DFT results

Compound & System & Method & Remark & Result \\
\hline
Ga–As bond scission in Ga(OH)$_{2}$(H$_{2}$O)-AsH$_{2}$, a molecular model of GaAs, via acidic hydrolysis with H$_{3}$O⁺ in water & with 2 extra water molecules treated explicitly, 1 mol L⁻¹ etchant, via hydrolysis & PBE0-D3(BJ)/SMD//B3LYP-D4 & this method missed its lab check; includes the metal's uptake of water; the metal may hold too few waters & ΔG of INT relative to isolated reactants at 25 °C (bond uncleaved, no new non-water ligand on the metal) -0.2 kJ/mol; G$_{rel}$ of the product complex (25 °C, reference: infinitely separated reactants) 4.4 kJ/mol \\
aqueous cleavage of the Si-Cl bond of Si(SiH3)3-Cl (a cluster model of silicon after a halogen's etch) by HO2⁻ (keeping its O-O bond) & with 3 extra explicit water molecules and 1 M etchant, via an associative route & LC-ωPBE-D3(BJ)/SMD//B3LYP-D4 & this method missed its lab check & ΔG(separated reactants → intermediate adduct) at 25 °C -50.5 kJ/mol \\
aqueous cleavage of the Si-O bond of Si-OH at a corner of the cube Si8O12, whose other corners bear H (a cluster model of SiO2) by water (helped by H3PO4) & with 3 extra explicit water molecules and 1 M etchant, via an associative route & PBE0-D3(BJ)/SMD//B3LYP-D4 & this method missed its lab check; a structure keeps a stray imaginary mode & ΔG(separated reactants → intermediate adduct) at 25 °C 63.4 kJ/mol \\
the aqueous oxidation of the Si-H bond of Si(OSiH3)2(SiH3)-H (a cluster model of silicon's native oxide) by H2SO5 & 3 further explicit waters, etchant at 1 mol/L, its parts already together, multistep oxidation & r2SCAN-D4/SMD//B3LYP-D4 & this method missed its lab check; a structure keeps a stray imaginary mode & ΔG(separated reactants → intermediate adduct) at 25 °C 56.9 kJ/mol \\
cleavage of the Ga–As bond by aqueous OH⁻ in the Ga(OH)$_{2}$(H$_{2}$O)-AsH$_{2}$ cluster model of GaAs & hydrolysis, 1 extra explicit water, 1 M etchant & ωB97M-V/SMD//B3LYP-D4 & this method missed its lab check; includes the metal's uptake of water; the metal may hold too few waters; with so few waters the separated reactants lie too high, so the etchant seems too reactive & Gibbs energy of the intermediate relative to the separated reactants, with the bond broken and no new group other than water on the metal, 25 °C 6.4 kJ/mol \\
aqueous cleavage of the Ge-O bond of GeH(GeH3)2-OH (a cluster model of germanium) by F⁻ & with 3 extra explicit water molecules and 1 M etchant, via an associative route & PBE0-D3(BJ)/SMD//B3LYP-D4 & this method missed its lab check & ΔG(separated reactants → intermediate adduct) at 25 °C 53.6 kJ/mol; ΔG$_{TS2}$ (Ge-O breaking + 2 H transfers, T = 25 °C, relative to the free reactants) 84.9 kJ/mol; G$_{rel}$ of the product complex (25 °C, reference: infinitely separated reactants) 79.0 kJ/mol \\
silicon–bromine bond cleavage by H$_{3}$PO$_{4}$ in aqueous media on a halogen-etched silicon surface modeled as a Si(SiH$_{3}$)$_{3}$–Br cluster & with 3 extra explicit water molecules and 1 M etchant, via an associative route & r2SCAN-D4/SMD//B3LYP-D4 & this method missed its lab check & ΔG(separated reactants → intermediate adduct) at 25 °C 12.0 kJ/mol; Gibbs energy of the Si–Br cleavage/H-transfer transition state TS2 at 25 °C relative to the reactants at infinite separation 16.7 kJ/mol \\
Y–O bond cleavage in YCl$_{2}$(H$_{2}$O)-OY(OH)$_{2}$(H$_{2}$O) (a cluster model of Y$_{2}$O$_{3}$) by F⁻ in aqueous solution & with 3 extra explicit water molecules and 1 M etchant, route where the new group first attaches to the metal & ωB97M-V/C-PCM//B3LYP-D4 & this method missed its lab check; includes the metal's uptake of water; the metal may hold too few waters; forms with a further bridge, which can be much lower, were left out & Gibbs free energy of the intermediate (bond intact, new non-water ligand on the metal) relative to the separated reactants at 25 °C -213.1 kJ/mol; Gibbs energy of the Y–O cleavage/H-transfer transition state TS2 at 25 °C relative to the reactants at infinite separation -144.0 kJ/mol; G$_{rel}$ of the product complex (25 °C, reference: infinitely separated reactants) -149.0 kJ/mol \\
aqueous cleavage of the Si-O bond of Si(OH)3-OH by acetic acid & with 3 extra explicit water molecules and 1 M etchant, via an associative route & ωB97M-V/C-PCM//B3LYP-D4 & this method missed its lab check & ΔG(separated reactants → intermediate adduct) at 25 °C 52.5 kJ/mol \\
the aqueous oxidation of the Si-Sb bond of SiH2(OH)-SbH2 (a cluster model of antimony-doped silicon) by peracetic acid & 3 further explicit waters, etchant at 1 mol/L, multistep oxidation & ωB97M-V/C-PCM//B3LYP-D4 & this method missed its lab check & ΔG(separated reactants → intermediate adduct) at 25 °C 90.3 kJ/mol; Gibbs energy of the second transition state relative to the separated reactants, Sb-O forms, Si-Sb breaks, O-O breaks and 2 H transfers, 25 °C 94.8 kJ/mol \\